{"compound": "SmAsO4", "space_group": "I41/amd", "method": "DFT (r2SCAN)", "electron density of states mass [m_e]": 0.47, "effective density of conduction states at 300 K [per cm³]": 8.1e+18, "distance to the next conduction band [eV]": 1.76, "hole mass [m_e]": 3.1, "hole density of states mass [m_e]": 7.2, "effective density of valence states at 300 K [per cm³]": 4.9e+20}